Calculated properties

## heazlewoodite-type trinickel diselenide
r2SCAN results
bulk modulus: 117 GPa

## monoclinic Bi2IrSe5 [C2/m]
HSE06+D3 results
magnetic moment: 0.00 μB per atom

## monoclinic CaMgRh2O5 [P2_1/m]
r2SCAN results
magnetic moment: 0.00 μB per atom

## monoclinic Ac5Ge8 [C2/c]
HSE06 results
magnetic moment: 0.00 μB per atom

## monoclinic InB [P2/m]
r2SCAN results
formation energy: 0.05 eV per atom

## NbMo2O6 [Pc]
r2SCAN+U results
density: 5.93 g/cm³
energy above competing phases: 9 meV/atom

## Ga2TiO2 [C2221]
r2SCAN results
volume: 14.4 Å³ per atom

## orthorhombic manganese ferrite [Imma]
derived from the RPA on the spins' coupling (on r2SCAN+U's orbitals) results
absolute difference in energy between parallel spins and the best other order by the RPA: 270 meV per magnetic atom

## tetragonal CuBeO2 [P4_12_12]
a test of r2SCAN+U's magnetic order (no splitting calculated) results
remark: not an altermagnet
mean altermagnetic splitting in HSE06: 0.000 eV

## tetragonal Sr2CoN2 [I4/mmm], double counting: fixed, bands: r2scan, kelvin: 600
r2SCAN+DMFT at 600 K with a fixed double counting results
magnetic ions' share of the states at the poorer edge of the gap by DMFT, taken as 0 if there is no gap or a wide band sets it: 24 %

## cubic Mn3PdC [Pm-3m]
r2SCAN results
density: 7.41 g/cm³
cohesive energy: 4.50 eV/atom
states at Fermi level: 0.409 per eV per atom

## scheelite-type ScVO4 [I41/a], wavelength: 589
HSE06 results
refractive index at 589 nm on HSE06's bands: 2.33
birefringence at 589 nm on HSE06's bands: 0.188